At the DFT-r2SCAN level, Ti diffusion along the (11-21)[1-100] symmetric tilt grain boundary in hcp Ru (remark: this method missed its lab check) shows an E_segr vs the solute in its ground-state site in bulk Ru (<0 = bound) of -0.43 eV.